Computed values

Calculations on CaYO₄ (#8) with DFT (r2SCAN) yield an electron DOS effective mass of 3.5 m_0, an effective conduction band density of states (300 K) of 1.6e+20 cm⁻³, a CB1–CB2 separation within the CBM spin channel of 4.12 eV, an effective mass (holes) of 6.5 m_0, a m*_DOS,h of 7.6 m_0 and a valence band effective density of states N_v at 300 K of 5.2e+20 cm⁻³.
Calculations on WMoRu6 (P-6m2) with DFT (r2SCAN) yield an ω_p of 5.78 eV, a v_F,rms of 4.12 ×10⁵ m/s, an electrical resistivity times electron MFP of 6.72 ×10⁻¹⁶ Ω m², a min. plasma freq. of 5.02 eV, a largest intraband plasma frequency of 7.06 eV and a ρλ product along the best axis of 4.28 ×10⁻¹⁶ Ω m².
Calculations on AlGa₂AuSr (#44) with DFT (r2SCAN) yield a calculated band gap including spin-orbit coupling of 0.00 eV.
With r2SCAN+rVV10, we obtain for Ca3SbP (Pmma) a real dielectric function ε_1(633 nm) of 13 and an imaginary part of the dielectric function at 633 nm of 3.1.
With r2SCAN+U, we obtain for CrEuGeO₅ (#55) a per-atom electron population of the occupied Eu(5d) states of 1.1, a europium 5d band centre (filled states only, valence band top at zero) of -3.82 eV, a per-atom electron population of the occupied Eu(4f) states of 6.3, a europium 4f band centre (filled states only, valence band top at zero) of -0.93 eV, a per-atom electron population of the occupied Cr(3d) states of 4.1 and a chromium 3d band centre (filled states only, valence band top at zero) of -2.45 eV.
With DFT (r2SCAN), we obtain for Hf2MoCo (P4/mmm) a (ρλ)_max (worst transport axis) of 23.6 ×10⁻¹⁶ Ω m².
With r2SCAN+rVV10, we obtain for AuY₄Te₃ (#65) a free-carrier plasma energy without interband screening of 2.74 eV, a lowest unscreened intraband plasma energy over electric-field directions of 2.36 eV, a lowest plasmon energy of 14.89 eV, a solar absorptance of an opaque sample of 59 %, a luminous transmittance T_lum for a 10 nm thin film of 52 % and a width of the hyperbolic region of 0.00 eV.
Calculations on Ag₂YCl₅ (#15) with r2SCAN+rVV10 yield an average QTAIM atomic volume of Ag of 19.8 Å3, an average QTAIM atomic volume of Y of 14.0 Å3 and an average QTAIM atomic volume of Cl of 29.3 Å3.